{"compound": "bismuthinite (Bi2S3)", "space_group": "Pnma", "system": "-2.4% uniaxial strain along [001], other dimensions held", "method": "r2SCAN+D3(BJ)", "energy relative to the unstrained cell [meV/atom]": 3.241, "uniaxial stress, positive in tension [GPa]": -1.787}
{"compound": "Hf2SnS3Se3", "space_group": "P3m1", "system": "+3% biaxial strain in the (0001) plane, other dimensions held", "method": "rVV10", "lowest optical phonon at the zone centre (negative if imaginary) [cm⁻¹]": 16.06}
{"compound": "CaO", "space_group": "P6_3/mmc, hexagonal", "system": "+0.75% (0001) biaxial strain", "method": "HISS", "calculated band gap [eV]": 5.59, "observed": "unstrained CaO (NaCl type, Fm-3m): band gap = 7.0 eV (approximate value)"}
{"compound": "CoNbVO6", "space_group": "P1, triclinic", "method": "SevenNet-l3i5 (machine-learned potential)", "volume [Å³/atom]": 12.2}
{"compound": "In5AlAs3Bi3", "space_group": "P3m1, trigonal", "method": "DFT (PBEsol)", "bulk modulus [GPa]": 45}
{"compound": "Ta2PdAu3", "space_group": "P4mm, tetragonal", "method": "AM05", "formation energy [eV/atom]": -0.16}
{"compound": "MnRuNiAl", "space_group": "F-43m, cubic", "method": "AM05", "elastic constant C12 [GPa]": 161.8, "elastic constant C44 [GPa]": 135.0, "largest spin moment on one atom [μB]": 3.075, "Poisson's ratio (Hill average)": 0.290, "longitudinal speed of sound in a polycrystal [km/s]": 6.433, "transverse speed of sound in a polycrystal [km/s]": 3.496}
{"compound": "Pt6Al2B", "space_group": "Fm-3m, cubic", "method": "WC", "remark": "doubtful: it includes the strain energy of another functional's geometry", "formation energy [eV/atom]": -0.57}
{"compound": "MgZrAuPd", "space_group": "F-43m, cubic", "method": "HSE06 hybrid DFT", "calculated band gap [eV]": 0.00}
{"compound": "HfThCl8", "space_group": "I-4m2, tetragonal", "system": "+1% (110) biaxial strain", "method": "DFT (PBEsol)", "volume [Å³/atom]": 24.7}
{"compound": "PdNiP", "space_group": "P-62m, hexagonal", "method": "PBEsol+DMFT", "largest lasting moment of a d shell in the paramagnet [μB]": 0.045, "largest instantaneous moment of a d shell [μB]": 0.990, "mass enhancement of the quasiparticles": 1.164}
{"compound": "Ca2HfS4", "space_group": "I4/mmm", "method": "PET-OMat-S (machine-learned potential)", "formation energy [eV/atom]": -1.68}